Q: What does r2SCAN+rVV10 give for Cu/Zn(0001) (single adatom)?
A: The shortest distance to an Zn atom at the transition state of the lowest-barrier hop is 2.35 Å, the height h at the TS of the most favorable hop, above the top atom of the clean surface is 1.76 Å, the QTAIM (Bader) charge at the saddle point of the lowest-barrier hop is -0.14 e and the adatom spin moment magnitude (Hirshfeld) at the lowest-barrier hopping saddle point is 0.00 μB.